Computed values

1. the reaction RuCl4* + Al* → RuCl3* + AlCl* on Ru(0001): r²SCAN+rVV10//rev-vdW-DF2 (remark: the same calculation in rev-vdW-DF2 missed its lab check; further bonds break past the saddle) activation barrier from the separately adsorbed reactants 0.39 eV
2. reaction MoO$_2$(CH$_3$)I* + H* → MoO$_2$I* + CH$_4$* on the Mo(110) surface: rev-vdW-DF2 (remark: this method missed its lab check; the saddle is only one stage's, and another may be higher; DFT didn't follow the whole path) activation barrier from the separately adsorbed reactants 0.71 eV